First-principles data

compound  space group  case  method  remark  result
HfO2  P42/nmc  +1.5% biaxial strain in the (110) plane  r²SCAN  -  strain energy Es 6.147 meV/atom; avg. in-plane stress (+ = tension) 6.162 GPa
LiSrP  P-6m2  +1.2% biaxial strain in the (11-20) plane  SG4  -  strain energy Es 1.860 meV/atom; avg. in-plane stress (+ = tension) 1.218 GPa
LaZnPO  No. 166  -1.5% uniaxial deformation along [11-20]  r²SCAN  -  strain energy Es 1.961 meV/atom; applied uniaxial stress (σ > 0 for tension) -2.272 GPa
CdZn2SSe2  No. 8  under uniaxial strain of +3% in the [100] direction, other dimensions fixed  rev-vdW-DF2  -  strain energy Es 7.847 meV/atom; applied uniaxial stress (σ > 0 for tension) 2.946 GPa
scheelite-type barium tungstate  -  (001)-plane biaxial strain: -1%  PET-MAD-S 1.6 (machine-learned potential)  -  strain energy Es 1.139 meV/atom; avg. in-plane stress (+ = tension) -1.098 GPa
Sr2Bi2O7  Imma  -0.5% biaxial strain in the (010) plane  GGA-PBEsol  -  strain energy Es 0.446 meV/atom; avg. in-plane stress (+ = tension) -0.954 GPa
γ-GaSe  R3m  +0.8% uniaxial strain along [11-20]  r²SCAN+D3(BJ)  -  strain energy Es 0.458 meV/atom; applied uniaxial stress (σ > 0 for tension) 0.739 GPa
cooperite (platinum(II) sulfide)  -  (100)-plane biaxial strain: -1.5%  MS-PBEl  -  strain energy Es 8.553 meV/atom; avg. in-plane stress (+ = tension) -4.956 GPa
LaIrH6  No. 166  (11-20)-plane biaxial strain: -2.4%  vdW-DF-cx  -  strain energy Es 5.407 meV/atom; avg. in-plane stress (+ = tension) -4.137 GPa
Sc3AlN4  Pm-3m  +1.5% biaxial strain in the (001) plane  rMS-RPBEl  -  strain energy Es 6.108 meV/atom; avg. in-plane stress (+ = tension) 6.021 GPa
Cs4Cu3Ag  No. 25  (001)-plane biaxial strain: -1%  GGA-PBEsol  -  strain energy Es 0.479 meV/atom; avg. in-plane stress (+ = tension) -0.215 GPa
In3GaSe2S2  No. 160  -1.5% uniaxial deformation along [11-20]  PET-OMat-S+D3(BJ) (machine-learned potential)  -  strain energy Es 1.216 meV/atom; applied uniaxial stress (σ > 0 for tension) -1.005 GPa
Hf3PtSe8  No. 164  biaxially strained by +1.6% in the (0001) plane, cell otherwise fixed  rVV10  -  strain energy Es 5.633 meV/atom; avg. in-plane stress (+ = tension) 2.198 GPa
Cs2SeI4  No. 139  (001)-plane biaxial strain: -1.2%  WC  -  strain energy Es 0.680 meV/atom; avg. in-plane stress (+ = tension) -0.156 GPa
γ′-tetracobalt nitride  -  -1% uniaxial deformation along [111]  PET-OMat-S (machine-learned potential)  -  strain energy Es 0.754 meV/atom; applied uniaxial stress (σ > 0 for tension) -2.279 GPa
Cd3HgTe4  No. 160  +0.75% uniaxial deformation along [1-100]  PBEsol+D3(BJ)  -  strain energy Es 0.203 meV/atom; applied uniaxial stress (σ > 0 for tension) 0.263 GPa
Ti3In  No. 139  +2% uniaxial deformation along [001]  MACE-MPA-0 (machine-learned potential)  -  strain energy Es 2.155 meV/atom; applied uniaxial stress (σ > 0 for tension) 1.985 GPa
GaAl2N3  I4/mmm  -1.6% biaxial strain in the (001) plane  r²SCAN  -  strain energy Es 6.925 meV/atom; avg. in-plane stress (+ = tension) -8.169 GPa
rhombohedral germanium telluride  -  +0.75% [0001]/[1-100] shear strain  optB88-vdW  -  strain energy Es 0.122 meV/atom; τ_shear 0.145 GPa
silicon diselenide  No. 122  biaxially strained by +3.6% in the (001) plane, cell otherwise fixed  PET-OMat-S (machine-learned potential)  -  strain energy Es 7.402 meV/atom; avg. in-plane stress (+ = tension) 1.076 GPa
GaAlN2  Pmmn  -3% biaxial strain in the (100) plane  vdW-DF-C09  -  strain energy Es 31.77 meV/atom; avg. in-plane stress (+ = tension) -19.57 GPa
ScGaAl2N4  No. 65  (100)-plane biaxial strain: +2%  mBEEF  -  strain energy Es 12.80 meV/atom; avg. in-plane stress (+ = tension) 10.80 GPa
Cd2Zn2S3Se  No. 35  under uniaxial strain of +3.6% in the [010] direction, other dimensions fixed  GGA-PBEsol  -  strain energy Es 9.105 meV/atom; applied uniaxial stress (σ > 0 for tension) 3.507 GPa
TaNb5As2P4  No. 44  (001)-plane biaxial strain: -2%  r²SCAN  -  strain energy Es 15.76 meV/atom; avg. in-plane stress (+ = tension) -7.605 GPa
SrPb3S4  No. 166  -0.5% uniaxial deformation along [1-100]  r²SCAN  -  strain energy Es 0.139 meV/atom; applied uniaxial stress (σ > 0 for tension) -0.327 GPa
Mg3ZnO4  No. 47  (001)-plane biaxial strain: +1.2%  PET-OMAD-S (machine-learned potential)  -  strain energy Es 3.119 meV/atom; avg. in-plane stress (+ = tension) 4.270 GPa
SrRu2O6  No. 162  biaxially strained by +1.6% in the (10-10) plane, cell otherwise fixed  HSE  doubtful: the cell isn't fully relaxed  strain energy Es 4.115 meV/atom; avg. in-plane stress (+ = tension) 3.177 GPa
AlNbO4  I-4m2  +2% biaxial strain in the (001) plane, other dimensions held  r²SCAN  -  strain energy Es 12.73 meV/atom; avg. in-plane stress (+ = tension) 8.931 GPa
rock-salt InP  Fm-3m  -2.25% uniaxial strain along [111]  PET-OMat-S (machine-learned potential)  -  strain energy Es 2.251 meV/atom; applied uniaxial stress (σ > 0 for tension) -1.532 GPa
Ga4BAs5  I-4m2  +1% uniaxial strain along [100]  GGA-PBEsol  -  strain energy Es 0.801 meV/atom; applied uniaxial stress (σ > 0 for tension) 1.235 GPa
SiO2  Cc  +1.6% biaxial strain in the (010) plane  GGA-PBEsol  -  strain energy Es 1.768 meV/atom; avg. in-plane stress (+ = tension) 1.177 GPa
SnSi2  No. 119  (001)-plane biaxial strain: +1%  r²SCAN  -  strain energy Es 1.980 meV/atom; avg. in-plane stress (+ = tension) 1.269 GPa